Simulation summary

Au4AgCuAl2 in R-3m by vdW-DF3-opt1 (remark: doubtful: it includes the strain energy of another functional's geometry) -> enthalpy of formation -0.24 eV/atom
Nb₃AsS₆ in P2₁/m, No. 11 by PET-OMat-S (machine-learned potential) (remark: doubtful: it includes the strain energy of another functional's geometry) -> enthalpy of formation -0.71 eV/atom
BaSrMgLaTe₄ in P2/m, No. 10 by HSE06 -> enthalpy of formation -1.62 eV/atom
Rb₄KNaSb₂ in P6̄m2, No. 187 by PET-OMAD-S (machine-learned potential) -> enthalpy of formation -0.39 eV/atom
LuCuP₂Se₆ in P3̄1c, No. 163 by PET-OMAD-S+D3(BJ) (machine-learned potential) -> enthalpy of formation -0.43 eV/atom
Mg₇CuO₈ in P4/mmm, No. 123 by r2SCAN+rVV10 -> enthalpy of formation -2.73 eV/atom
Ti2ReS3Se3 in Cm by rVV10 -> enthalpy of formation -0.90 eV/atom
Co₄Fe in R3̄m, No. 166 by r2SCAN -> enthalpy of formation -0.02 eV/atom
C₁₂H₄Sb₂Se₂ in P1̄, No. 2 by LDA (remark: doubtful: it includes the strain energy of another functional's geometry) -> enthalpy of formation 0.59 eV/atom
Nb₈Al in I4/mmm, No. 139 by PET-OMAD-S (machine-learned potential) -> enthalpy of formation -0.03 eV/atom
KNaCdSnS4 in I-4 by HSE06 -> enthalpy of formation -0.92 eV/atom
V₃Co₄Si in Pmmm, No. 47 by PBEsol -> enthalpy of formation -0.22 eV/atom
Mo₄IrRhAl₆ in P3̄m1, No. 164 by r2SCAN -> enthalpy of formation -0.48 eV/atom
PtPd₂Tl in P4/mmm, No. 123 by r2SCAN -> enthalpy of formation -0.16 eV/atom
Pb₃Sb₂O₈ in C2/m, No. 12 by HSE06 (remark: doubtful: it includes the strain energy of another functional's geometry) -> enthalpy of formation -1.16 eV/atom
MoRu₃Co₂ in P6̄m2, No. 187 by vdW-DF-C09 (remark: doubtful: it includes the strain energy of another functional's geometry) -> enthalpy of formation 0.14 eV/atom